DFT-PBEsol run on W (space group Im-3m, cubic), adsorbed C* on the (110) facet, step-bound C with C–W bonds to 1 upper-edge, 1 terrace and 2 step-base atoms, C–C spacing 8.2 Å along the step, steps running along [1-11] between 11.6 Å terraces on non-reconstructed vicinal (5 4 -1) (remark: not checked against measurements) finished: ΔE vs. lowest-energy terrace site = 0.15 eV